First-principles data

Within RPBE-D3//r2SCAN+rVV10, HNMe2 adsorbed on hydroxylated α-Al2O3(0001), with 15.3 bridging OH per nm² (0.73 intact molecules per nm²) (remark: not checked against measurements) is found to have an adsorption energy (negative if bound) of -0.63 eV.

Within RPA@PBEsol//r2SCAN+rVV10, CO adsorbed on α-cristobalite SiO2(101) with 2.4 OSiMe3 and 2.4 OH per nm² (coverage 0.61 per nm², intact) (remark: not checked against measurements; one of several forms of this termination) is found to have an adsorption energy (negative if bound) of -0.16 eV.

Within HSE06-D3//r2SCAN+rVV10, SiH(NMe2)3 adsorbed on bare Si(100), with buckled dimers (p(2×2)) (0.85 intact molecules per nm²) (remark: the same calculation in r2SCAN+rVV10 missed its lab check; at best metastable, as a reacted form is lower in r2SCAN+rVV10) is found to have an adsorption energy (negative if bound) of -2.34 eV.

SiMe4 adsorbed on β-Si3N4(0001) with 6.0 F and 6.0 NH per nm² (0.67 intact molecules per nm²) was studied in r2SCAN+rVV10 (remark: not checked against measurements), where its adsorption energy (negative if bound) equals -0.37 eV.